Simulation summary

Formula, System, Functional, Remark, Result
ZnI* on Mo(110), -, optB88-vdW//rev-vdW-DF2, the same calculation in rev-vdW-DF2 missed its lab check; a bond is so stretched that an adsorbate may be little more than its pieces, "formation energy (against Zn(s), HI(g) and H2(g)) -2.80 eV"
CCHCHCC* on Cu(111), -, optB88-vdW//rev-vdW-DF2, the same calculation in rev-vdW-DF2 missed its lab check, formation energy (against CH4(g) and H2(g)) 8.37 eV
an O vacancy in amorphous In-Ga-Zn oxide (In:Ga:Zn = 5:1:6), "mean over 3 sites with 1 In + 3 Zn around the O site, Fermi level at the conduction band minimum, against ½O2", HSE06, "a learned potential made the glass; not checked against measurements; some of its traps are shallow in r2SCAN, and may ionise in a larger cell", formation energy (charge 0) 3.04 eV
N-for-O substitution in amorphous In-Ga oxide with 1 In to every 2 Ga, "O site whose first shell was Ga (1.90, 1.90, 1.97 Å) and In (2.54 Å), electron chemical potential at the CBM, atomic chemical potentials set by ½N₂ and ½O₂", DD-PBE0, "a learned potential made the glass; not checked against measurements, and a related check on crystals missed; a single hole may be bound too weakly; one site in one model", formation energy (charge 0) 4.83 eV